First-principles data

Compound; Symmetry; Functional; Result
La2Fe9Al; Cmmm; r2SCAN; "second-order elastic constant C11 118 GPa; second-order elastic constant C12 48.0 GPa; second-order elastic constant C13 103 GPa; second-order elastic constant C22 152 GPa; second-order elastic constant C23 82.9 GPa; second-order elastic constant C33 170 GPa"
La3Mn2Si2N3; I4/mmm; r2SCAN; average volume per atom 17 Å3/atom
Sr3Fe2O4Cl2; I4/mmm; r2SCAN+U; separation of the two highest valence bands in the VBM spin channel 0.00 eV
C8H20N4P2S2; P21/c; r2SCAN+rVV10; "main component Vzz of the EFG tensor at P 5.50 ×10²¹ V/m²; EFG asymmetry parameter η at the P site 0.10; main component Vzz of the EFG tensor at S 18.8 ×10²¹ V/m²; EFG asymmetry parameter η at the S site 0.10; absolute value of eQV_zz/h at the sulfur nucleus 31.5 MHz; highest zero-field quadrupole resonance frequency of the S nuclei 15.8 MHz"
RbLiSbCl6; P312; r2SCAN+rVV10; highest zero-field quadrupole resonance frequency of the Cl nuclei 17.0 MHz
Eu2TiO5; Pnma; r2SCAN; ΔEf -3.3 eV per atom
Fe2Rh4ZnGa; P4/mmm; r2SCAN; "reflectivity (450 nm) 62 %; reflectivity (550 nm) 59 %; reflectivity (633 nm) 57 %; reflectivity (650 nm) 57 %"
Cu6Zn; R-3; r2SCAN; "imaginary part of the dielectric constant due to interband transitions at 0.5 eV 38; imaginary part of the dielectric constant due to interband transitions at 0.75 eV 10; imaginary part of the dielectric constant due to interband transitions at 1 eV 4.9; imaginary part of the dielectric constant due to interband transitions at 1.25 eV 2.5; imaginary part of the dielectric constant due to interband transitions at 1.5 eV 1.7; imaginary part of the dielectric constant due to interband transitions at 2 eV 4.4"